Simulation summary

the reaction MoCl4* + SiCl3* → MoCl3* + SiCl4* on Si-terminated Mo3Si(110); harmonic transition-state theory on optB88-vdW//rev-vdW-DF2 (remark: the same calculation in rev-vdW-DF2 missed its lab check on barriers; further bonds break past the saddle); log10 of the forward rate constant in site⁻¹ s⁻¹ at 200 °C and unit coverages: 1.5; log10 of the forward rate constant in site⁻¹ s⁻¹ at 300 °C and unit coverages: 3.5; log10 of the forward rate constant in site⁻¹ s⁻¹ at 400 °C and unit coverages: 4.9; log10 of the backward rate constant in site⁻¹ s⁻¹ at 300 °C and unit coverages: 9.1
the reaction CNC(CH3)NC* + O* → CNC(CH2)NC* + OH* on Ru(0001); harmonic transition-state theory on r2SCAN+rVV10//rev-vdW-DF2 (remark: the same calculation in rev-vdW-DF2 missed its lab check on barriers); log10 of the forward rate constant in site⁻¹ s⁻¹ at 200 °C and unit coverages: -2.0; log10 of the forward rate constant in site⁻¹ s⁻¹ at 300 °C and unit coverages: 0.4; log10 of the forward rate constant in site⁻¹ s⁻¹ at 400 °C and unit coverages: 2.0; log10 of the backward rate constant in site⁻¹ s⁻¹ at 300 °C and unit coverages: 7.1
dissociation of adsorbed BHOC(CH3)(CHC(CH3)(O)) into acac* and BH* on Ni(111), acac: acetylacetonate; harmonic transition-state theory on rev-vdW-DF2 (remark: this method missed its lab check on barriers); log10 of the forward rate constant in s⁻¹ at 200 °C: 0.8; log10 of the forward rate constant in s⁻¹ at 300 °C: 3.0; log10 of the forward rate constant in s⁻¹ at 400 °C: 4.6; log10 of the backward rate constant in site⁻¹ s⁻¹ at 300 °C and unit coverages: 7.9
MoO(OH)* decomposition to Mo(OH)* + O* over Mo/N-terminated β-Mo2N(001); harmonic transition-state theory on r2SCAN+rVV10//rev-vdW-DF2 (remark: the same calculation in rev-vdW-DF2 missed its lab check on barriers); log10 of the forward rate constant in s⁻¹ at 200 °C: -7.1; log10 of the forward rate constant in s⁻¹ at 300 °C: -3.4; log10 of the forward rate constant in s⁻¹ at 400 °C: -0.8; log10 of the backward rate constant in site⁻¹ s⁻¹ at 300 °C and unit coverages: 8.4
reaction Rh(acac)* + O* → Rh* + CH3C(O)2CHC(CH3)O* on Rh(211), acac: acetylacetonate; harmonic transition-state theory on RPBE//rev-vdW-DF2; log10 of the forward rate constant in site⁻¹ s⁻¹ at 200 °C and unit coverages: -8.5; log10 of the forward rate constant in site⁻¹ s⁻¹ at 300 °C and unit coverages: -4.8; log10 of the forward rate constant in site⁻¹ s⁻¹ at 400 °C and unit coverages: -2.2; log10 of the backward rate constant in site⁻¹ s⁻¹ at 300 °C and unit coverages: 10.0
the reaction CH3CH2C(O)CHCHCCHCH* + O* → CH3CH2C(O)CCHCCHCH* + OH* on Mo(110); harmonic transition-state theory on rev-vdW-DF2 (remark: this method missed its lab check on barriers); log10 of the forward rate constant in site⁻¹ s⁻¹ at 200 °C and unit coverages: -0.6; log10 of the forward rate constant in site⁻¹ s⁻¹ at 300 °C and unit coverages: 1.8; log10 of the forward rate constant in site⁻¹ s⁻¹ at 400 °C and unit coverages: 3.6; log10 of the backward rate constant in site⁻¹ s⁻¹ at 300 °C and unit coverages: 6.7
*CH2CH(CH2)O → *CH2CH(CH)O + *H over Ir(211); harmonic transition-state theory on RPBE//rev-vdW-DF2; log10 of the forward rate constant in s⁻¹ at 200 °C: 1.2; log10 of the forward rate constant in s⁻¹ at 300 °C: 3.2; log10 of the forward rate constant in s⁻¹ at 400 °C: 4.7; log10 of the backward rate constant in site⁻¹ s⁻¹ at 300 °C and unit coverages: 3.6
reaction of adsorbed NiCl with adsorbed H to give adsorbed Ni and adsorbed HCl on the Si-terminated (111) surface of NiSi2; harmonic transition-state theory on rev-vdW-DF2 (remark: this method missed its lab check on barriers; the path may rise further; only an estimate, as no saddle converged); log10 of the forward rate constant in site⁻¹ s⁻¹ at 200 °C and unit coverages: 1.0; log10 of the forward rate constant in site⁻¹ s⁻¹ at 300 °C and unit coverages: 3.2; log10 of the forward rate constant in site⁻¹ s⁻¹ at 400 °C and unit coverages: 4.7; log10 of the backward rate constant in site⁻¹ s⁻¹ at 300 °C and unit coverages: 11.9
elementary step *SiH2Br → *SiHBr + *H on tetragonal-phase MoSi2(110) with mixed Mo/Si termination; harmonic transition-state theory on r2SCAN+rVV10//rev-vdW-DF2 (remark: the same calculation in rev-vdW-DF2 missed its lab check on barriers; a lower path, on which other bonds change too, may exist; further bonds break past the saddle); log10 of the forward rate constant in s⁻¹ at 200 °C: 6.8; log10 of the forward rate constant in s⁻¹ at 300 °C: 7.8; log10 of the forward rate constant in s⁻¹ at 400 °C: 8.5; log10 of the backward rate constant in site⁻¹ s⁻¹ at 300 °C and unit coverages: 6.5
the reaction H2* + Br* → HBr* + H* on Si-terminated TaSi2(10-12); harmonic transition-state theory on r2SCAN+rVV10//rev-vdW-DF2 (remark: the same calculation in rev-vdW-DF2 missed its lab check on barriers; a lower path, on which other bonds change too, may exist); log10 of the forward rate constant in site⁻¹ s⁻¹ at 200 °C and unit coverages: -3.5; log10 of the forward rate constant in site⁻¹ s⁻¹ at 300 °C and unit coverages: -1.2; log10 of the forward rate constant in site⁻¹ s⁻¹ at 400 °C and unit coverages: 0.4; log10 of the backward rate constant in site⁻¹ s⁻¹ at 300 °C and unit coverages: 9.1
dissociation of adsorbed SiH3Cl into adsorbed SiH3 and Cl on the Si/Ti-terminated Ti5Si3(0001) surface; harmonic transition-state theory on RPBE//rev-vdW-DF2 (remark: its magnetic state may differ from rev-vdW-DF2's; the program warned about an electronic state; an earlier saddle may be higher; it probably has a faster way to split; no saddle, and the path may rise further); log10 of the forward rate constant in s⁻¹ at 200 °C: 12.6; log10 of the forward rate constant in s⁻¹ at 300 °C: 12.7; log10 of the forward rate constant in s⁻¹ at 400 °C: 12.7; log10 of the backward rate constant in site⁻¹ s⁻¹ at 300 °C and unit coverages: 1.3; log10 of the reactive sticking probability at 300 °C: 0.0
elementary step SiH2N(C(CH3)(NCH3))(CH3)* → SiHN(C(CH3)(NCH3))(CH3)* + H* on CoSi(100) with mixed Co/Si termination; harmonic transition-state theory on r2SCAN+rVV10//rev-vdW-DF2 (remark: the same calculation in rev-vdW-DF2 missed its lab check on barriers; the slab's lower magnetic state isn't used); log10 of the forward rate constant in s⁻¹ at 200 °C: 10.9; log10 of the forward rate constant in s⁻¹ at 300 °C: 11.4; log10 of the forward rate constant in s⁻¹ at 400 °C: 11.7; log10 of the backward rate constant in site⁻¹ s⁻¹ at 300 °C and unit coverages: 13.1
*AlHCl → *AlH + *Cl over Co(0001); harmonic transition-state theory on rev-vdW-DF2 (remark: this method missed its lab check on barriers; the saddle is mainly another motion than the bond's breaking); log10 of the forward rate constant in s⁻¹ at 200 °C: 12.2; log10 of the forward rate constant in s⁻¹ at 300 °C: 12.2; log10 of the forward rate constant in s⁻¹ at 400 °C: 12.2; log10 of the backward rate constant in site⁻¹ s⁻¹ at 300 °C and unit coverages: 10.3
the reaction PF3* → PF2* + F* on Al/Co-terminated CoAl(110); harmonic transition-state theory on r2SCAN+rVV10//rev-vdW-DF2 (remark: the same calculation in rev-vdW-DF2 missed its lab check on barriers; the slab's lower magnetic state isn't used); log10 of the forward rate constant in s⁻¹ at 200 °C: 2.8; log10 of the forward rate constant in s⁻¹ at 300 °C: 4.6; log10 of the forward rate constant in s⁻¹ at 400 °C: 5.9; log10 of the backward rate constant in site⁻¹ s⁻¹ at 300 °C and unit coverages: 0.3; log10 of the reactive sticking probability at 300 °C: 0.0
the reaction Rh(Me-amd)* → Rh* + Me-amd* on Al/Rh-terminated RhAl(110), Me-amd: N,N'-dimethylacetamidinate; harmonic transition-state theory on RPBE//rev-vdW-DF2; log10 of the forward rate constant in s⁻¹ at 200 °C: 12.1; log10 of the forward rate constant in s⁻¹ at 300 °C: 12.2; log10 of the forward rate constant in s⁻¹ at 400 °C: 12.3; log10 of the backward rate constant in site⁻¹ s⁻¹ at 300 °C and unit coverages: 9.3
CHCHCH* → C2H2* + CH* over the Si-terminated (011) facet of IrSi (b < a < c); harmonic transition-state theory on optB88-vdW//rev-vdW-DF2 (remark: the same calculation in rev-vdW-DF2 missed its lab check on barriers); log10 of the forward rate constant in s⁻¹ at 200 °C: -6.9; log10 of the forward rate constant in s⁻¹ at 300 °C: -3.5; log10 of the forward rate constant in s⁻¹ at 400 °C: -1.0; log10 of the backward rate constant in site⁻¹ s⁻¹ at 300 °C and unit coverages: 7.2
Al(CH3)2ClI* + TiI3* -> Ti(CH3)I3* + Al(CH3)ClI* on Al-terminated Al3Ti (110); harmonic transition-state theory on optB88-vdW//rev-vdW-DF2 (remark: the same calculation in rev-vdW-DF2 missed its lab check on barriers; only an estimate, as no saddle converged); log10 of the forward rate constant in site⁻¹ s⁻¹ at 200 °C and unit coverages: 1.6; log10 of the forward rate constant in site⁻¹ s⁻¹ at 300 °C and unit coverages: 3.3; log10 of the forward rate constant in site⁻¹ s⁻¹ at 400 °C and unit coverages: 4.5; log10 of the backward rate constant in site⁻¹ s⁻¹ at 300 °C and unit coverages: 2.0
the reaction cyclo[CH(SiCl2)CHCHCHCH]* → cyclo[CH(SiCl)CHCHCHCH]* + Cl* on Sc/Si-terminated ScSi(010) (axes c < a < b); harmonic transition-state theory on rev-vdW-DF2 (remark: this method missed its lab check on barriers; the program warned about an electronic state; the saddle is mainly another motion than the bond's breaking; further bonds break past the saddle); log10 of the forward rate constant in s⁻¹ at 200 °C: 8.2; log10 of the forward rate constant in s⁻¹ at 300 °C: 8.9; log10 of the forward rate constant in s⁻¹ at 400 °C: 9.4; log10 of the backward rate constant in site⁻¹ s⁻¹ at 300 °C and unit coverages: 10.7
reaction between adsorbed Al(CH3CH(CH2)CH3)3 and adsorbed CuI that yields adsorbed Al(CH3CH(CH2)CH3)3I and an adsorbed Cu atom on the Al-terminated (001) surface of θ-CuAl2; harmonic transition-state theory on rev-vdW-DF2 (remark: this method missed its lab check on barriers; only an estimate, as no saddle converged; further bonds break past the saddle); log10 of the forward rate constant in site⁻¹ s⁻¹ at 200 °C and unit coverages: -5.2; log10 of the forward rate constant in site⁻¹ s⁻¹ at 300 °C and unit coverages: -2.3; log10 of the forward rate constant in site⁻¹ s⁻¹ at 400 °C and unit coverages: -0.3
*CH3NCHO → *CH3NCO + *H over Cu(111); harmonic transition-state theory on optB88-vdW//rev-vdW-DF2 (remark: the same calculation in rev-vdW-DF2 missed its lab check on barriers); log10 of the forward rate constant in s⁻¹ at 200 °C: -0.2; log10 of the forward rate constant in s⁻¹ at 300 °C: 2.1; log10 of the forward rate constant in s⁻¹ at 400 °C: 3.8; log10 of the backward rate constant in site⁻¹ s⁻¹ at 300 °C and unit coverages: 8.9
the reaction (CH3)3CNH2* → (CH3)3CNH* + H* on Al-terminated Al3Ta(110); harmonic transition-state theory on RPBE//rev-vdW-DF2; log10 of the forward rate constant in s⁻¹ at 200 °C: 1.6; log10 of the forward rate constant in s⁻¹ at 300 °C: 3.7; log10 of the forward rate constant in s⁻¹ at 400 °C: 5.1; log10 of the backward rate constant in site⁻¹ s⁻¹ at 300 °C and unit coverages: 2.9; log10 of the reactive sticking probability at 300 °C: -10.4
CHNH2* → NH2* + CH* on Al/Ir-terminated IrAl(110); harmonic transition-state theory on RPBE//rev-vdW-DF2; log10 of the forward rate constant in s⁻¹ at 200 °C: 1.5; log10 of the forward rate constant in s⁻¹ at 300 °C: 3.5; log10 of the forward rate constant in s⁻¹ at 400 °C: 5.0; log10 of the backward rate constant in site⁻¹ s⁻¹ at 300 °C and unit coverages: 6.9
the reaction Ti(NH2)F2* + H* → Ti(NH2)F* + HF* on N/Ti-terminated TiN(100); harmonic transition-state theory on optB88-vdW//rev-vdW-DF2 (remark: the same calculation in rev-vdW-DF2 missed its lab check on barriers; freeing the products takes more than this barrier; a reactant or product has no intact minimum); log10 of the forward rate constant in site⁻¹ s⁻¹ at 200 °C and unit coverages: -5.9; log10 of the forward rate constant in site⁻¹ s⁻¹ at 300 °C and unit coverages: -2.7; log10 of the forward rate constant in site⁻¹ s⁻¹ at 400 °C and unit coverages: -0.4
Al(C2H5)3* + RuF5* -> Al(C2H5)3F* + RuF4* on Al-terminated RuAl (100); harmonic transition-state theory on optB88-vdW//rev-vdW-DF2 (remark: the same calculation in rev-vdW-DF2 missed its lab check on barriers; a lower minimum lies just before the saddle; only an estimate, as no saddle converged; further bonds break past the saddle); log10 of the forward rate constant in site⁻¹ s⁻¹ at 200 °C and unit coverages: 11.6; log10 of the forward rate constant in site⁻¹ s⁻¹ at 300 °C and unit coverages: 11.9; log10 of the forward rate constant in site⁻¹ s⁻¹ at 400 °C and unit coverages: 12.1
the reaction AlCpCl2* → AlCpCl* + Cl* on Al-terminated γ-TiAl(110); harmonic transition-state theory on r2SCAN+rVV10//rev-vdW-DF2 (remark: the same calculation in rev-vdW-DF2 missed its lab check on barriers; the slab's lower magnetic state isn't used); log10 of the forward rate constant in s⁻¹ at 200 °C: 11.0; log10 of the forward rate constant in s⁻¹ at 300 °C: 11.3; log10 of the forward rate constant in s⁻¹ at 400 °C: 11.6; log10 of the backward rate constant in site⁻¹ s⁻¹ at 300 °C and unit coverages: 12.4; log10 of the reactive sticking probability at 300 °C: 0.0
the reaction Sc(acac)* → Sc* + acac* on Al/Sc-terminated Al3Sc(111), acac: acetylacetonate; harmonic transition-state theory on optB88-vdW//rev-vdW-DF2 (remark: the same calculation in rev-vdW-DF2 missed its lab check on barriers; an earlier saddle may be higher); log10 of the forward rate constant in s⁻¹ at 200 °C: -6.2; log10 of the forward rate constant in s⁻¹ at 300 °C: -3.0; log10 of the forward rate constant in s⁻¹ at 400 °C: -0.6; log10 of the backward rate constant in site⁻¹ s⁻¹ at 300 °C and unit coverages: 8.9
elementary step SiI2N(CH3)2* → SiIN(CH3)2* + I* on the Si-terminated (210) surface of TiSi (cell with b < c < a); harmonic transition-state theory on optB88-vdW//rev-vdW-DF2 (remark: the same calculation in rev-vdW-DF2 missed its lab check on barriers); log10 of the forward rate constant in s⁻¹ at 200 °C: 11.7; log10 of the forward rate constant in s⁻¹ at 300 °C: 11.8; log10 of the forward rate constant in s⁻¹ at 400 °C: 11.9; log10 of the backward rate constant in site⁻¹ s⁻¹ at 300 °C and unit coverages: 10.6